Simulation summary

compound; space group; case; theory; remark; result
CuHf4Si; P4/mcc; neutral silicon monovacancy, 24-atom cell; PBEsol; -; electronic density of states near the Fermi level (within about 0.4 eV) 1.032 states/eV per atom
CuSrP(11-20); P-6m2; 6.1 Å film; HISS+SOC; doubtful: this k-mesh is coarse for a metal; conduction band minimum below the vacuum level 2.83 eV